DFT results

CdMgZnO3 in Cmc21 / PBEsol / average distance between Mg and its 4 nearest neighbours 1.979 angstrom
As₂Ca₄CdMgP₂ in Cm, monoclinic / r²SCAN / average distance between Mg and its 4 nearest neighbours 2.628 angstrom / average distance between Cd and its 4 nearest neighbours 2.682 angstrom
K3MgZn2As3O12 in C2 / HSE06 / average distance between Mg and its 4 nearest neighbours 1.948 angstrom / average distance between Zn and its 4 nearest neighbours 1.963 angstrom
Mg3BeC4N8 in I222 / PBEsol / average distance between Mg and its 4 nearest neighbours 2.065 angstrom